Calculated properties

Ca on Ga's site next to interstitial Li in beta-Ga2O3 (C2/m) (charge +1, spin 1/2, on the Ga site with 6 O at a mean 2.00 Å, about C1 symmetry, nucleus: Ga with 6 O at 1.94 to 2.07 Å, 4.39 Å from the atom with the most spin) was studied in HSE06 hybrid DFT (remark: the isotropic part lacks core polarization), where its gallium-69 hyperfine parameter along the principal axis of weakest coupling equals -7.84 MHz, its gallium-69 hyperfine parameter along the principal axis of second-strongest coupling equals -10.1 MHz and its ⁶⁹Ga A-tensor eigenvalue of largest magnitude equals -10.3 MHz.

Within HSE06 hybrid DFT, Re on Ga's site in wurtzite GaN (P63mc) (charge +3, spin 1/2, about Cs symmetry, nucleus: Ga with 4 N at 1.91 to 2.08 Å, 3.25 Å from the atom with the most spin, mean of 2 alike) (remark: the isotropic part lacks core polarization) is found to have a gallium-69 hyperfine parameter along the principal axis of weakest coupling of 54.0 MHz, a gallium-69 hyperfine parameter along the principal axis of second-strongest coupling of 54.3 MHz and a ⁶⁹Ga A-tensor eigenvalue of largest magnitude of 71.8 MHz.